DFT results

Formula	Space group	System	Theory	Result
Fe$_{3}$Pd$_{5}$	P4/mmm	-	rev-vdW-DF2	DOS within ~0.4 eV of E$_{F}$ 0.809 states/eV per atom; near-E$_{F}$ spin polarization -50.08 %; maximum local spin moment 2.970 μB
V$_{2}$MoCr	Fm$\bar{3}$m	Hf substituting for Mo, 1 in every 8 substituted	WC	DOS within ~0.4 eV of E$_{F}$ 1.082 states/eV per atom
Sr4Ca4La8In15Sn	R3m	-	GAM	DOS within ~0.4 eV of E$_{F}$ 0.850 states/eV per atom
CaRuBi$_{2}$O$_{8}$	P2/m	N substituting for O (site 1 of 3), 1 in every 16 substituted	rVV10	DOS within ~0.4 eV of E$_{F}$ 0.465 states/eV per atom
ordered Sn$_{0.5}$Si$_{0.5}$	P2$_{1}$	-	LDA	DOS within ~0.4 eV of E$_{F}$ 0.289 states/eV per atom
Mg$_{4}$NiCu$_{2}$	R$\bar{3}$m	Zn substituting for Ni, 1 in every 4 substituted	PBEsol	DOS within ~0.4 eV of E$_{F}$ 0.356 states/eV per atom
Ti$_{4}$As$_{3}$	I$\bar{4}$3d	neutral As self-interstitial, 28-atom host supercell	LDA	DOS within ~0.4 eV of E$_{F}$ 0.774 states/eV per atom
MgTi$_{3}$N	R$\bar{3}$m	Zr substituting for Ti, 1 in every 21 substituted	HSE06	DOS within ~0.4 eV of E$_{F}$ 0.490 states/eV per atom
La$_{2}$Ni$_{4}$P$_{3}$	I$\bar{4}$m2	neutral La self-interstitial, 36-atom host supercell	HSE06	DOS within ~0.4 eV of E$_{F}$ 0.246 states/eV per atom
Rh$_{7}$Al	Fm$\bar{3}$m	-	r2SCAN+SOC	DOS within ~0.4 eV of E$_{F}$ 0.942 states/eV per atom
TaCo$_{4}$Cu	F$\bar{4}$3m	-	LDA	DOS within ~0.4 eV of E$_{F}$ 1.395 states/eV per atom; near-E$_{F}$ spin polarization -33.74 %; maximum local spin moment 0.539 μB
Ba$_{4}$Cu$_{3}$O$_{6}$Se	Im$\bar{3}$m	neutral O vacancy, 28-atom host supercell	HSE06	DOS within ~0.4 eV of E$_{F}$ 0.176 states/eV per atom
Rh4ZnGe2	P4/mmm	neutral Zn vacancy, 28-atom cell	r2SCAN	DOS within ~0.4 eV of E$_{F}$ 0.427 states/eV per atom
Bi2Te3-type In2Te3	R-3m	Au substituting for In, 7.14% Au	LDA	DOS within ~0.4 eV of E$_{F}$ 0.423 states/eV per atom
NbPtGe	Pnma	-	r2SCAN	DOS within ~0.4 eV of E$_{F}$ 0.554 states/eV per atom
Pt2B	Fddd	neutral Pt vacancy, 24-atom cell	r2SCAN-L	DOS within ~0.4 eV of E$_{F}$ 0.283 states/eV per atom